Calculated properties

Sc2TiZnN in P2/m, Ga substituting for Zn, 1 in 6 by WC -> DOS near EF (about ±0.4 eV) 0.577 states/eV per atom
FeCo₂SiGe in Pmma by PBEsol+DMFT -> largest long-lived d-shell local moment in the paramagnetic state 1.807 μB, highest instantaneous on-site magnetic moment of the d electrons 2.289 μB
TaW3Se5Te3 in P3m1, P substituting for Se (site 1 of 5), 1 in 15 by r2SCAN+rVV10 -> ΔE_sub 1.14 eV
A15 V₃Al, Be incorporated on the Al sublattice (Be_{Al}), site fraction 1/8 by DFT (r2SCAN) -> unit-cell parameter a 4.759 Å, ⟨d⟩ from the doped site to its 12 NNs 2.576 Å, change in average atomic volume -1.435 %